Calculated properties

## In3Al3N5P in P3m1, +1.6% biaxial strain in the (0001) plane
PBEsol results
cell volume per atom: 14.2 Å³ per atom

## Ge3Si in P3m1, no. 156, (0001) biaxial strain, ε = -0.75%
Tersoff (force field) results
cell volume per atom: 21.7 Å³ per atom